When monoclinic ZnCd5SSe5 [Pm] is calculated with GGA-PBEsol, the calculated smallest direct gap is 0.540 eV. When tetragonal Sn2CuAgNi4 [P4/mmm] (+2.25% shear strain between [100] and [001]) is calculated with LDA, the density of states within about 0.2 eV of the Fermi level is 0.611 states/eV per atom. When triclinic Ga2Li2SiGe3O12 [P1] (on the lattice of Li2Al2SiGe3O12) is calculated with PBE0, the calculated smallest direct gap is 6.028 eV. We ran PET-OMAD-S+D3(BJ) (machine-learned potential) on Y2Ga3Al2N7 [R3m] and found that its lowest optical phonon at the zone centre (negative if imaginary) is 64.29 cm⁻¹.